Relaxed structures from a DFT study of interstitial O near the interface of amorphous HfO2 on amorphous InGaZnO4

They can include metastable forms and reference structures, such as a clean host or a free molecule. Learned potentials proposed many of the starting structures, and made any amorphous part.

A periodic cell (Ga40Hf80In40O321Zn40, charge +2), relaxed in HSE06:
521
Lattice="11 11 0 -11 11 0 0 0 26.3517" pbc="T T T"
O -4.934 8.407 0.119
O 6.051 8.439 0.09
O 7.873 12.045 0.054
O -3.141 12.072 0.058
In -9.273 9.327 0.237
In 1.701 9.333 0.252
O 4.387 5.738 0.431
O 4.381 16.72 0.425
O -5.809 11.07 0.47
O 5.149 11.125 0.479
Ga 0.898 4.347 0.709
O -7.557 8.288 0.658
O 3.423 8.298 0.661
Ga 0.882 15.346 0.722
In -1.475 2.159 0.867
O -0.604 5.614 0.879
In -1.488 13.188 0.871
O -0.582 16.642 0.899
Zn -5.765 13.009 0.969
Zn 5.223 13.051 1.009
O 0.176 7.983 1.134
O 0.214 18.996 1.117
O -3.323 9.808 1.522
O 7.673 9.782 1.508
Zn -4.038 7.469 1.591
Zn 7.008 7.591 1.605
O -3.784 16.51 1.641
O -3.808 5.412 1.691
In -6.151 9.575 1.832
In 4.822 9.593 1.8
In -1.305 9.506 1.876
O -10.223 10.307 1.866
O 0.72 10.319 1.862
In -9.093 12.048 1.927
In 1.88 12.068 1.911
In -1.271 20.579 1.87
O 0.84 2.884 2.009
O 1.853 5.412 1.96
O 0.765 13.863 1.993
O 1.857 16.373 1.997
Zn -3.728 11.614 2.088
Zn 7.27 11.601 2.052
Ga -1.987 5.508 2.211
In 3.633 6.637 2.183
O -7.327 13.155 2.196
O 3.645 13.191 2.219
Ga -1.984 16.569 2.244
In 3.635 17.618 2.161
O -2.244 7.441 2.344
O -2.186 18.495 2.332
O 6.611 13.432 2.376
O -4.416 13.467 2.357
Ga 0.646 6.781 2.475
Ga 0.666 17.79 2.462
O -1.744 3.664 2.617
O 9.269 11.881 2.635
O -1.757 14.735 2.604
O -1.806 12.001 2.714
Zn -4.878 15.285 2.671
O -5.662 7.752 2.78
O 5.353 7.782 2.76
O 3.198 10.482 2.809
Zn 2.934 3.785 2.867
O -7.765 10.46 2.85
Zn 6.184 15.225 2.928
Zn 2.987 14.818 2.952
O 1.972 7.857 3.119
O 2.011 18.835 3.125
O 4.504 4.913 3.417
O -5.107 10.865 3.433
O 5.859 10.857 3.386
O 4.524 15.963 3.517
O -0.544 5.936 3.637
Ga -9.34 9.628 3.583
Ga 1.635 9.65 3.557
O -0.51 16.96 3.646
Zn -6.724 11.966 3.715
Zn 4.252 11.959 3.7
In 0.114 3.863 3.784
Zn -2.862 13.546 3.776
Zn 8.16 13.468 3.828
In 0.114 14.879 3.772
O -0.751 9.313 3.94
O -0.673 20.326 3.933
O -9.759 11.641 4.099
O 1.208 11.627 4.092
In -1.933 7.605 4.537
O -3.318 17.001 4.49
In -1.867 18.634 4.524
O 2.006 4.037 4.572
O -3.379 5.976 4.587
In -0.819 11.406 4.584
In 10.211 11.401 4.585
O 1.999 15.026 4.625
In -5.247 7.111 4.72
In 5.812 7.186 4.706
Ga 6.849 10.392 4.837
O 3.702 6.856 4.926
Ga -4.16 10.353 4.901
O -3.786 8.602 5.027
O 7.286 8.66 4.973
O 6.794 14.266 5.045
O 3.674 17.852 5.07
O -0.786 2.676 5.195
O 8.187 11.685 5.22
O -0.783 13.673 5.168
O -4.104 14.184 5.154
O -8.921 9.471 5.448
O 2.089 9.476 5.405
O -2.77 11.535 5.36
O -7.211 12.732 5.414
O 3.752 12.728 5.4
In 3.661 4.846 5.502
In 3.574 15.858 5.649
Ga -3.706 15.821 5.843
Ga -3.77 4.794 5.941
Ga 3.01 8.048 6.089
In 2.037 11.628 6.06
In -8.963 11.672 6.082
Zn -5.514 13.146 6.102
Zn 5.456 13.155 6.061
Ga -7.98 8.091 6.202
O 5.984 11.105 6.316
O -5.342 16.607 6.261
O -5.417 5.546 6.386
O -4.991 11.096 6.396
O -1.126 7.544 6.491
O -0.013 10.754 6.503
O -1.068 18.546 6.462
O -0.026 21.792 6.49
O 4.741 8.496 6.713
Zn 0.378 8.812 6.741
O -6.257 8.535 6.826
Zn 0.387 19.848 6.752
Ga -0.357 3.097 6.939
Ga -0.364 14.116 6.899
Ga -3.219 11.987 7.138
Ga 7.759 12.007 7.068
O 1.8 7.482 7.334
O -2.636 15.928 7.344
O -2.696 4.923 7.442
O 0.112 15.811 7.399
O 1.825 18.508 7.446
O 3.289 4.556 7.52
O 0.031 4.816 7.464
Ga -6.133 10.216 7.539
Ga 4.885 10.162 7.459
O 1.014 1.974 7.577
Ga -1.283 6.144 7.628
O 1.028 12.982 7.564
Ga -1.215 17.123 7.571
Zn -5.427 6.994 7.718
Zn 5.557 6.973 7.678
O -7.864 10.802 7.729
O 3.153 10.768 7.711
O -1.764 13.193 7.745
O 6.495 13.263 7.71
O 3.183 15.469 7.718
O -1.792 2.209 7.768
O -4.513 13.223 7.808
Zn 1.733 5.659 8.014
O 8.463 10.625 8.049
Zn 1.702 16.738 8.199
O -2.522 10.775 8.374
In 10.393 11.42 8.423
In -0.487 11.485 8.404
O 7.177 7.3 8.64
O -3.778 7.291 8.68
Zn 2.232 13.747 8.82
O 0.613 20.601 8.833
O 0.603 9.604 8.894
In -3.202 14.515 8.88
In -3.168 3.473 8.951
O 5.765 10.403 9.024
O -5.245 10.487 9.106
Zn 2.009 2.293 9.159
Ga 4.189 4.576 9.194
O 4.525 6.446 9.237
In -3.483 9.191 9.225
In 7.566 9.199 9.21
O -6.43 6.508 9.296
Ga -8.628 10.071 9.268
Ga 2.407 10.059 9.259
Ga 4.29 15.619 9.349
O -0.638 17.701 9.295
O -0.815 6.757 9.383
Zn 5.563 12.384 9.448
Zn -5.44 12.51 9.537
O 4.033 13.74 9.554
O -7.087 13.765 9.577
O 2.353 5.488 10.022
O 3.629 8.92 10.012
O -7.349 8.995 10.016
O -4.861 15.479 9.972
Ga -0.074 19.371 10.032
Ga -0.125 8.397 10.101
O 6.152 15.556 10.058
O -1.709 15.007 10.213
O 2.46 16.552 10.166
O -8.864 11.523 10.317
O 7.198 13.005 10.304
O -0.9 0.915 10.385
O 2.16 11.459 10.376
O -0.757 12.03 10.416
In 6.316 6.6 10.513
Ga 3.155 7.167 10.537
O -3.692 13.04 10.454
O -1.717 20.04 10.518
In -4.631 6.668 10.584
O -1.763 9.204 10.626
Ga 3.21 18.256 10.583
O -2.04 4.018 10.704
O 1.477 14.032 10.7
Ga -1.344 16.719 10.734
Ga -1.396 5.737 10.842
O 1.262 2.823 10.889
O 1.362 7.94 11.119
O 6.501 8.761 11.067
O -4.503 8.855 11.084
Ga 4.939 9.837 11.106
Ga -6.057 9.958 11.089
In -2.601 11.447 11.107
O 1.403 18.96 11.079
O 5.034 11.662 11.263
O -5.988 11.796 11.32
In 8.349 11.716 11.379
O -2.821 17.449 11.434
Ga 1.632 4.493 11.478
In 3.377 12.863 11.488
In -0.457 13.898 11.466
O -2.802 6.568 11.643
Zn 0.773 11.205 11.611
Zn -10.385 11.544 11.578
In -7.686 12.931 11.593
Zn 6.88 14.445 11.731
Zn -4.273 14.459 11.722
Ga 1.85 15.596 11.694
O 4.517 6.719 11.849
O 0.003 5.266 11.927
O -6.411 6.802 11.931
O -0.013 16.139 11.88
O 3.591 14.955 12.09
O 3.281 3.992 12.193
In -2.478 19.378 12.374
In -1.089 3.26 12.539
In -2.335 8.526 12.607
O 0.038 9.759 12.599
O 0.192 20.886 12.565
O 4.288 9.415 12.799
O -6.715 9.5 12.763
Ga 4.339 5.247 12.918
O 7.925 13.185 12.919
Ga 4.543 16.245 12.893
Ga 0.976 19.272 12.947
Ga 1.015 8.23 13.02
O 8.088 10.495 12.972
O -2.934 10.73 12.969
O 0.005 12.452 12.963
O -0.3 1.484 13.178
O -3.056 13.567 13.186
O -5.075 15.352 13.181
O 6.259 15.613 13.205
O -8.44 12.013 13.287
O 2.729 12.06 13.306
O -0.67 18.382 13.328
O -0.646 7.41 13.442
O -1.768 14.11 13.384
O 1.943 17.579 13.367
O 2.01 6.633 13.479
Zn -5.472 8.298 13.47
O 1.232 14.875 13.522
Zn 5.572 8.302 13.563
O 0.948 3.814 13.663
Zn -3.21 5.917 13.845
O 7.301 7.739 13.851
O -3.732 7.768 13.877
Zn 10.103 10.667 13.89
Zn -0.749 10.835 13.948
O -1.671 4.629 14.032
Hf 0.159 16.607 14.035
Zn -7.767 10.324 14.093
Zn 3.328 10.341 14.144
O -1.771 15.348 14.068
Hf 0.224 5.674 14.192
Hf 1.425 13.088 14.425
Hf 1.333 2.034 14.492
Hf 7.373 11.988 14.612
O 1.866 8.846 14.706
Hf -3.65 11.93 14.706
O 4.201 16.454 14.715
O 1.835 19.79 14.66
O 4.266 5.549 14.772
O -5.378 13.229 15.108
O 5.628 13.269 15.066
Zn -2.732 17.959 15.245
Hf 2.934 18.083 15.205
Hf 3 7.137 15.29
O -6.331 8.141 15.279
Hf -5.273 15.254 15.32
O 4.732 8.239 15.37
O -2.07 10.864 15.385
O 8.872 10.861 15.391
Hf 5.668 15.24 15.413
O -10.415 11.251 15.515
O 0.631 11.288 15.472
O -4.956 10.776 15.716
O 6.028 10.837 15.709
O 8.374 13.341 15.739
O -3.684 5.248 15.775
O 1.645 5.67 15.849
O -2.663 13.298 15.841
O 2.835 13.606 15.843
O 1.473 16.68 15.756
O -1.05 16.984 15.755
O -8.218 13.556 15.851
O 0.03 13.747 15.886
O -3.694 16.299 15.906
O 0.012 2.72 15.984
O -0.811 5.975 15.966
O -7.718 10.706 16.006
O 3.293 10.76 16.045
Hf -1.824 4.23 16.23
Hf -1.836 15.134 16.312
Hf -6.543 12.248 16.516
Hf 4.5 12.267 16.521
Hf -1.075 1.09 16.584
Hf -1.016 12.102 16.591
O 7.663 8.153 16.724
Hf -5.192 8.958 16.75
Hf -9.681 9.705 16.672
Hf 1.326 9.727 16.706
Hf 5.883 9.059 16.8
O -3.493 8.027 16.941
O 2.438 7.862 17.145
O -0.177 8.238 17.137
O 2.384 18.793 17.081
O -0.216 19.203 17.082
O -5.647 15.185 17.306
O 5.344 15.225 17.33
Hf 1.721 3.3 17.5
Hf 0.596 6.386 17.472
Hf 1.756 14.319 17.473
Hf 0.62 17.403 17.477
O -0.136 15.347 17.592
O -0.128 4.309 17.67
O 10.445 10.544 17.841
O -0.496 10.578 17.811
O -5.919 7.342 17.88
O 5.223 7.378 17.898
O -2.695 4.559 17.998
O -5.208 12.397 18.019
O 5.828 12.439 18.037
Hf -4.228 6.065 18.138
Hf -1.953 8.727 18.137
O -2.687 15.482 18.059
O -7.58 13.214 18.248
Hf -4.304 16.935 18.162
Hf -1.935 19.738 18.161
O -1.695 1.937 18.319
O -8.758 10.213 18.317
O 2.25 10.252 18.349
O -1.622 12.96 18.311
O 3.453 13.26 18.255
O -5.904 9.847 18.492
O 5.089 9.894 18.512
O -3.017 10.392 18.547
O 2.091 16.132 18.513
O 2.092 5.108 18.561
O 7.918 10.336 18.562
O 0.989 1.949 18.705
O 1.021 12.983 18.665
Hf -7.45 8.444 18.994
Hf 3.551 8.477 19.025
Hf -5.833 14.128 19.136
O -2.883 18.113 19.087
O -2.862 7.151 19.193
Hf 5.21 14.185 19.156
Hf -1.169 3.739 19.326
O -0.412 6.103 19.338
Hf -1.124 14.747 19.348
O -0.408 17.048 19.32
O 1.645 18.707 19.617
O -5.143 5.238 19.685
O 1.663 7.746 19.676
Hf -4.698 11.205 19.733
Hf -1.328 11.375 19.654
Hf 9.673 11.409 19.656
Hf -8.474 11.782 19.683
Hf 2.558 11.819 19.681
O -5.158 16.148 19.713
Hf 6.302 11.236 19.754
O -1.017 8.967 19.961
O -1.026 19.818 19.991
O -4.196 13.415 20.138
O 6.827 13.459 20.173
O -6.477 12.218 20.349
Hf 1.381 5.745 20.383
O 4.544 12.252 20.364
Hf 1.395 16.728 20.388
O -2.353 4.737 20.565
O -6.75 7.545 20.634
O 4.258 7.523 20.632
O -8.024 9.857 20.585
O 3.014 9.885 20.597
O -10.493 11.092 20.594
O 0.532 11.147 20.614
O -2.324 15.73 20.592
O 0.421 4.016 20.742
O 0.471 14.987 20.731
O -1.293 2.165 20.775
O -1.289 13.16 20.769
O -6.866 14.78 20.794
O 4.156 14.81 20.788
Hf -1.744 6.651 20.928
O -2.902 11.139 20.914
O 8.109 11.142 20.908
Hf -1.747 17.684 20.887
Hf 0.795 9.094 21.032
Hf 0.806 20.061 21.021
O -5.021 9.887 21.419
O 5.979 9.912 21.433
O -8.749 12.938 21.378
O 2.277 12.963 21.385
Hf 4.648 5.665 21.614
Hf 4.679 16.69 21.592
Hf -3.495 3.52 21.738
O 0.164 7.023 21.744
Hf -3.532 14.5 21.692
O 0.182 17.983 21.721
O -3.129 18.815 21.804
Hf 0.382 2.229 21.892
O -3.083 7.814 21.86
Hf 0.393 13.182 21.879
O 2.535 5.905 22
O 2.554 16.909 21.991
Hf -6.814 9.191 22.239
O -4.481 5.195 22.284
Hf 4.184 9.211 22.257
Hf -6.901 13.29 22.315
Hf 4.117 13.31 22.324
O -4.49 16.188 22.274
Hf -3.102 9.763 22.397
Hf 7.902 9.755 22.379
O 2.083 8.672 22.591
O -0.937 9.549 22.575
O 2.075 19.656 22.585
O -0.94 20.523 22.564
O -6.971 11.182 22.825
O 4.033 11.208 22.843
O -2.035 5.645 22.871
O -4.874 13.386 22.853
O 6.148 13.4 22.881
O -2.023 16.716 22.87
O -5.91 7.368 23.073
O 5.082 7.381 23.077
O 4.144 4.261 23.217
O -2.361 13.938 23.236
O 4.155 15.268 23.208
O -2.318 2.907 23.262
O 0.597 0.805 23.454
O 0.389 3.38 23.534
Hf 1.537 6.955 23.457
O 0.613 11.798 23.466
O 0.37 14.364 23.514
Hf -3.751 17.725 23.524
Hf 1.54 17.941 23.456
Hf -3.746 6.718 23.559
O -2.499 11.103 24.016
O 8.506 11.1 24.006
O 7.269 8.746 24.094
O -3.759 8.752 24.114
O -7.773 13.063 24.265
O 3.249 13.101 24.294
Hf -1.31 15.413 24.311
Hf -1.311 4.413 24.353
Hf -0.617 10.412 24.378
Hf 10.395 10.402 24.361
O -7.037 9.243 24.487
O 3.959 9.262 24.496
O 0.102 6.013 24.595
O -4.891 11.302 24.571
O 6.112 11.296 24.582
Hf -3.742 13.014 24.584
Hf 7.293 12.987 24.583
O 0.098 17.013 24.592
O 2.965 6.345 24.697
O 2.968 17.332 24.697
O -5.1 5.841 24.886
O 0.619 8.628 24.898
Hf -6.884 11.215 24.854
Hf 4.112 11.233 24.875
O -5.113 16.846 24.863
O 0.627 19.622 24.886
Hf 1.204 2.048 25.009
Hf 1.186 13.063 25.012
Hf 4.028 4.367 25.185
Hf 3.997 15.356 25.17
O -2.5 6.33 25.261
Hf -6.405 7.423 25.314
Hf 4.583 7.433 25.311
O -2.514 17.341 25.271
O -2.747 3.579 25.627
O -2.748 14.597 25.605
O -5.446 14.033 25.687
O 5.566 14.078 25.731
Hf -3.723 10.031 25.788
Hf 7.297 10.018 25.767
O -0.215 0.796 25.915
O -0.243 3.338 25.946
Hf -0.841 7.269 25.854
O -1.702 9.233 25.884
O -0.235 11.826 25.917
O -0.259 14.367 25.929
Hf -0.831 18.273 25.86
O -1.689 20.237 25.879
O 2.28 3.687 25.992
O 2.256 14.691 25.999
O -8.619 11.373 26.119
O 2.356 11.383 26.122
Zn -4.141 4.811 26.238
Zn -3.999 15.965 26.169
